{"compound": "N occupying the oxygen site in a-In2O3", "system": "at an O site originally bonded to In at 2.17 Å, In at 2.18 Å, In at 2.29 Å, In at 2.37 Å", "method": "DFT-r2SCAN", "remark": "a learned potential made the glass; not checked against measurements, and a related check on crystals missed; a single hole may be bound too weakly; one site in one model; in a larger cell the conduction band may take its electrons", "effective correlation energy U [eV]": -0.03}
{"compound": "one K atom on suspended single-layer 1H-MoSe2 with one O substituting for Se on the upper side", "system": "at the transition state for passing through", "method": "r²SCAN+rVV10", "shortest K-Se distance [Å]": 2.69, "deformation energy of the sheet [eV]": 6.04}
{"compound": "gaseous CoCl3", "system": "name: cobalt trichloride", "method": "ωB97X-D3(BJ)", "zero-point energy [eV]": 0.103}
{"compound": "the aqueous equilibrium [MoOCl(OH)3(H2O)]⁻ ⇌ [MoO2Cl(OH)2]²⁻ + H2O + H⁺", "method": "PBE0-D3(BJ)/SMD//B3LYP-D4 with no outer waters and a literature proton hydration energy", "remark": "the same calculation in ωB97M-V/SMD missed its lab check; the method's mean absolute error on like measurements is 4.1 log units", "pKa at 25 °C": 14.5}
{"compound": "an intermediate of the gas-phase reaction MoOCl4 + Si(OSiH3)3 → MoCl4 + Si(O)(OSiH3)3", "system": "doublet, with both the old and the new bonds; second reactant: a molecular model of an E′ centre, which is a threefold Si with an unpaired electron; surface modeled: silica", "method": "ωB97X-D3(BJ)", "entropy at 298 K and 1 bar relative to the separated reactants [J/(mol K)]": -206.2, "total Hirshfeld charge on the first reactant's atoms [e]": -0.19, "net spin population on the first reactant's atoms": 1.00}
{"compound": "beta-gallium sesquioxide", "system": "Ge_Ga-O_i complex, in its lowest form at each charge", "method": "DFT-HSE06", "remark": "not checked against measurements", "change in formation energy at a hydrostatic volume change of -1.5% (charge +1, Fermi level at the valence band top) [meV]": 124, "change in formation energy at a hydrostatic volume change of +1.5% (charge +1, Fermi level at the valence band top) [meV]": -120, "change in formation energy at -2% biaxial strain in the (001) plane (charge +1, Fermi level at the valence band top) [meV]": 245, "change in formation energy at +2% biaxial strain in the (001) plane (charge +1, Fermi level at the valence band top) [meV]": -138, "change in formation energy at -1% strain under uniaxial stress along [100] (charge +1, Fermi level at the valence band top) [meV]": -23, "change in formation energy at +1% strain under uniaxial stress along [100] (charge +1, Fermi level at the valence band top) [meV]": 24}
{"compound": "amorphous InGaZnO4 with a low mass density of 4.75 g cm⁻³", "system": "O atom (bonded to 2 In and 1 Ga; 2.69 Å from the defect) at interstitial H (charge -1; as H on metal; nearest metals Zn at 1.7 Å, In at 2.2 Å, In at 2.2 Å, Ga at 2.9 Å and In at 3.3 Å)", "method": "HSE06 on r²SCAN geometries", "remark": "such values missed their lab check; a learned potential made the glass; usually not the lowest form at this charge; includes a lasting rearrangement of the glass", "quadrupole coupling C_Q of ¹⁷O [MHz]": 5.75}
{"compound": "gas-phase dissociation MoCp2F⁺ → MoCp2 + F⁺", "method": "ωB97M-V//ωB97X-D3(BJ)", "remark": "not checked against measurements", "dissociation energy at 0 K [eV]": 15.82}
{"compound": "reaction CH3(a) → CH2(a) + H(a) on IrSi(011), Si termination, b < a < c axis convention", "method": "r²SCAN+rVV10//rev-vdW-DF2", "remark": "the same calculation in rev-vdW-DF2 missed its lab check", "activation barrier from the adsorbed reactant [eV]": 1.09}
{"compound": "nickel monosilicide (NiSi)", "space_group": "Pnma", "system": "free-standing (001) nanofilm (thickness 0.84 nm), 12 atomic layers, both faces Si-terminated and cut 0.59 Å above the next Ni layer, with 5.9 Cl atoms/nm² adsorbed in an ordered layer on the top face, 300 K, current along [100]", "method": "DFT-r2SCAN", "remark": "not checked against measurements", "ballistic conductance per width (Fermi level shifted by -0.2 eV) [G₀/nm]": 4.51, "ballistic conductance per width (Fermi level shifted by -0.1 eV) [G₀/nm]": 4.81, "ballistic conductance per width (Fermi level shifted by +0.1 eV) [G₀/nm]": 3.87, "ballistic conductance per width (Fermi level shifted by +0.2 eV) [G₀/nm]": 4.08}
{"compound": "SiH(NH2)2–NHSiH3 + HF/H3O⁺ reaction in water (Si–N cleavage, cluster model of H-rich nitride or polysilazane)", "system": "3 further explicit waters, etchant at 1 mol/L, its parts already together, associative path", "method": "B3LYP-D4/C-PCM", "remark": "this method missed its lab check; probably overstates the barrier, as another protonated group would leave first; ωB97M-V's Si-N barriers are far below those from measured etch rates", "Gibbs energy rise at 25 °C (between the two points that set ωB97M-V's barrier) [kJ/mol]": 36.7}
{"compound": "Ba-Bi compound Ba4Bi3", "space_group": "I-43d", "system": "r2SCAN structure", "method": "DFT-HSE06", "remark": "without dispersion, so weakly bound layers or chains may lie too far apart", "ballistic conductance per area (across the (001) plane) [×10¹⁵ S/m²]": 0.174, "ballistic conductance per area (across the (110) plane) [×10¹⁵ S/m²]": 0.167, "ballistic conductance per area (across the (111) plane) [×10¹⁵ S/m²]": 0.167}
{"compound": "bare Pt(111)", "system": "reaction Ru(dmbd)(CO)3 → Ru(dmbd)(CO)2* + CO* (Ru(dmbd)(CO)3 = tricarbonyl(2,3-dimethylbutadiene)ruthenium), 1.07 nm² cell", "method": "RPBE//r²SCAN+rVV10", "remark": "r2SCAN+rVV10 missed its lab check on barriers; its electronic state is in doubt; the adsorbed molecule has a nearly broken bond", "activation barrier (from the adsorbed state) [eV]": 0.16}
{"compound": "3C-SiC crystal (F-43m) with 1.8×10²¹ phosphorus atoms per cubic centimeter incorporated on 3.7% of its carbon sites", "system": "periodic array of neutral dopants, at the undoped r2SCAN lattice, no spin-orbit coupling", "method": "LAK on r²SCAN geometries", "remark": "not checked against measurements", "shift of the valence band edge on doping (aligned at the host's cores) [eV]": 0.005, "spectral weight kept by the valence band edge [%]": 96, "share of the valence band edge on P [%]": 6.5, "shift of the conduction band edge on doping (aligned at the host's cores) [eV]": -0.194, "spectral weight kept by the conduction band edge [%]": 98, "share of the conduction band edge on P [%]": 3.8}
{"compound": "reaction Ir(C2H4)2Cp(g) + 3/2 Al(CH3)2Cl(g) → IrAl(s) + 1/2 AlCl3(g) + CpH(g) + 2 C2H4(g) + 3/2 C2H2(g) + 5/2 H2(g)", "method": "RPBE//rev-vdW-DF2", "remark": "this method missed its lab check, putting depositions too far uphill", "electronic reaction energy [eV]": 2.81, "reaction free energy with each gas at 1 bar (200 °C) [eV]": -0.79, "reaction free energy with each gas at 1 bar (300 °C) [eV]": -1.41, "reaction free energy with each gas at 1 bar (400 °C) [eV]": -2.03}
{"compound": "reactant complex of the gas-phase reaction Al(CH3CH(CH3)O)(CH3)2 + Si(OH)(OSiH3)3 → Al(CH3CH(CH3)O)(CH3)(OH) + Si(CH3)(OSiH3)3", "system": "singlet; second reactant: a molecular model of a lone silanol; surface modeled: silica", "method": "ωB97X-D3(BJ)", "Al-C distance (bond that the reaction breaks) [Å]": 1.96, "Al-C Mayer bond order (bond that the reaction breaks)": 1.15, "Si-O distance (bond that the reaction breaks) [Å]": 1.61, "Si-O Mayer bond order (bond that the reaction breaks)": 1.38, "Al-O distance (bond that the reaction forms) [Å]": 3.47, "Al-O Mayer bond order (bond that the reaction forms)": 0.03}
{"compound": "mirror-symmetric WSe2/MoSe2/WSe2 trilayer in the AbA/BcB/AbA configuration", "system": "sites lettered from the bottom, anions in capitals, strained to a common lattice", "method": "rev-vdW-DF2", "remark": "not checked against measurements", "lattice constant [Å]": 3.297, "interlayer binding energy (per interface) [meV/Å²]": 22.60, "electrostatic potential step (vacuum above minus below) [mV]": 0.0, "out-of-plane 2D polarization (positive upward) [pC/m]": 0.000}
{"compound": "amorphous HfO2 layer between (001)-oriented TiN electrodes with an additional 5.2 oxygen atoms per square nanometre", "system": "N atom (bonded to 6 Ti at 2.08 to 2.16 Å; 3.0 Å from the defect's centre; 2.2 Å into the electrode from the electrode's outer plane) at an N vacancy (4.3 Å into the electrode from the electrode's outer plane) in a stack", "method": "PBEsol ΔSCF on r²SCAN geometries", "remark": "atoms' shifts narrowly missed their lab check; one small model of the interface; the stack has a lower, rebuilt form; includes a wider rearrangement of the stack", "core-level N 1s binding energy (from the Fermi level, calibrated to one measured line) [eV]": 397.43, "core-level N 1s binding-energy shift (relative to the mean line inside the electrode without the defect) [eV]": -0.06, "initial-state part of the N 1s shift (relative to the mean line inside the electrode without the defect) [eV]": -0.04, "final-state (screening) part of the N 1s shift (relative to the mean line inside the electrode without the defect) [eV]": -0.02}
{"compound": "gaseous GaC7H23N2Si2, the monomer of Ga2(hmds)2(Me)2(NH2)2", "system": "from the crystal with space group P21/c, 2 formula units per primitive cell", "method": "rev-vdW-DF2", "dipole moment [D]": 0.97}
{"compound": "gaseous SnH2(NMe2)", "system": "name: (dimethylamido)dihydridotin", "method": "ωB97X-D3(BJ)", "Sn-H distance (center to ligand) [Å]": 1.726, "Sn-N distance [Å]": 2.027, "H-Sn-H angle [degrees]": 110, "H-Sn-N angle [degrees]": 103}
{"compound": "gas-phase reaction SeMe2 + H2O → SeMe(OH) + CH4", "method": "transition-state theory on r²SCAN-D4//PBE0-D3(BJ)", "remark": "not checked against measurements; the barrier from the reactants' complex may be much higher", "log10 of the rate per molecule in s⁻¹ under 100 Pa of the co-reactant (200 °C)": -32.2, "log10 of the rate per molecule in s⁻¹ under 100 Pa of the co-reactant (300 °C)": -26.0, "log10 of the rate per molecule in s⁻¹ under 100 Pa of the co-reactant (400 °C)": -21.6}
{"compound": "Ru(0001) (clean surface)", "system": "reaction HfCp(OMe)3 → C8H13HfO3* + H* (by C-H scission; HfCp(OMe)3 = (cyclopentadienyl)trimethoxohafnium) at a full inhibitor layer of acetylacetone (enol) (bound by Hacac → C5H7O2* + ½ H2; 2.5 per nm²), less one molecule per cell,, 1.57 nm² cell", "method": "rev-vdW-DF2//r²SCAN+rVV10", "remark": "not checked against measurements; an unconfirmed saddle; other bonds change too", "transition-state energy (relative to the separated reactants) [eV]": -0.20, "activation barrier (from the adsorbed state) [eV]": 0.59, "shift of the transition-state energy by the inhibitor (inhibited less uninhibited surface, each at its best site) [eV]": 1.64}
{"compound": "a-Al2O3 slab with 7.2 surface OH per nm²", "system": "reaction [C6H5N]H* + Hf(NMe2)4 → [C6H5N]Hf(NMe2)3* + HNMe2 (Hf(NMe2)4 = tetrakis(dimethylamido)hafnium) at a full inhibitor layer of aniline (bound by aniline + OH* → C6H6N* + H2O; 4.5 per nm²), 1.11 nm² cell, gas at 10 Pa", "method": "transition-state theory on optB88-vdW//r²SCAN+rVV10", "remark": "not checked against measurements; from a constrained structure, not a true saddle; one patch of a glass that a learned potential made; the final products' energy is unknown; the slab has a lower form; with estimated vibrations", "log10 of the net rate per site in s⁻¹, ignoring competing reactions (150 °C)": -57.3, "log10 of the net rate per site in s⁻¹, ignoring competing reactions (250 °C)": -47.4, "log10 of the net rate per site in s⁻¹, ignoring competing reactions (350 °C)": -40.7}
{"compound": "clean MgO(100)", "system": "Al atom (bonded to 3 Cl, and to O of the surface) of intact adsorbed AlCl3, coverage 0.71 per nm²", "method": "PBEsol ΔSCF on r²SCAN+rVV10 geometries", "remark": "not checked against measurements", "core-level Al 2p3/2 binding-energy shift (relative to Al bonded to 3 Cl in gaseous AlCl3) [eV]": -3.31}
{"compound": "SiI2 adsorption on Ru/Si-terminated CsCl-type RuSi(110)", "method": "rev-vdW-DF2", "remark": "this method missed its lab check; some starts fell apart, so it may be short-lived", "adsorption energy (negative if bound) [eV]": -2.73, "formation energy (against HI(g), SiH4(g) and H2(g)) [eV]": -2.82}
{"compound": "SrRu2P2 (strontium ruthenium phosphide)", "space_group": "I4/mmm", "system": "r2SCAN structure", "method": "DFT-HSE06", "ballistic conductance per area (across the (001) plane) [×10¹⁵ S/m²]": 0.282, "ballistic conductance per area (across the (100) plane) [×10¹⁵ S/m²]": 0.330, "ballistic conductance per area (across the (110) plane) [×10¹⁵ S/m²]": 0.328, "ballistic conductance per area (across the (101) plane) [×10¹⁵ S/m²]": 0.340, "ballistic conductance per area (across the (111) plane) [×10¹⁵ S/m²]": 0.332}
{"compound": "alpha-quartz silicon(IV) oxide", "system": "C_i, net spin 0 μB at charge 0 and 1 μB at charge -1", "method": "DD-r²SCAN", "remark": "such values missed their lab check", "vertical emission energy if radiative (electron capture at charge 0) [eV]": 1.46, "vertical photoionization energy (electron release from charge -1) [eV]": 5.61, "vertical emission energy if radiative (hole capture at charge -1) [eV]": 4.97, "vertical photoionization energy (hole release from charge 0) [eV]": 9.12}
{"compound": "CH2C(O)CHC(CH2)O* + O* → CH2C(O)CHC(CH)O* + OH* on Rh(111)", "method": "harmonic transition-state theory on rev-vdW-DF2", "remark": "this method missed its lab check on barriers", "log10 of the forward rate constant in s⁻¹ (200 °C, per site at unit coverages)": -3.3, "log10 of the forward rate constant in s⁻¹ (300 °C, per site at unit coverages)": -0.4, "log10 of the forward rate constant in s⁻¹ (400 °C, per site at unit coverages)": 1.6, "log10 of the backward rate constant in s⁻¹ (300 °C, per site at unit coverages)": 5.2}
{"compound": "reaction Ir(acac)* + O* → Ir* + CH3C(O)2CHC(CH3)O* on Ir(211)", "system": "acac: acetylacetonate", "method": "optB88-vdW//rev-vdW-DF2", "remark": "the same calculation in rev-vdW-DF2 missed its lab check; the barrier may be too low, as DFT didn't follow the whole path; only an estimate, as no saddle converged", "activation barrier from the separately adsorbed reactants [eV]": 1.54}
{"compound": "ring species CH2CH2CH2CH2CH2CH adsorbed on hexagonal-phase MoSi2(10-11) with Si as the outermost layer", "method": "rev-vdW-DF2", "net Bader charge on the adsorbate [e]": -0.59, "work function change on adsorption (one adsorbate per 1.07 nm²) [eV]": -0.53, "highest harmonic wavenumber of the adsorbate [cm-1]": 2964}
{"compound": "aluminium (Al)", "space_group": "Fm-3m", "system": "Ru-F complex (substitutional Ru and off-center substitutional F on two Al sites), 108-site supercell, 3.37 Å apart, on lattice sites 3.99 Å apart, sharing 2 host neighbours, F beside 3 Al", "method": "DFT-r2SCAN", "shortest F-Al distance [Å]": 1.93, "displacement of F off the lattice site [Å]": 1.53}
{"compound": "amorphous In-Ga oxide (In:Ga = 1:5)", "system": "O atom (bonded to 1 In and 3 Ga at 1.95 to 2.19 Å), defect-free, quenched sample 1", "method": "LAK on r²SCAN geometries", "remark": "such values missed their lab check; a learned potential made the glass", "quadrupole coupling C_Q of ¹⁷O [MHz]": 1.84}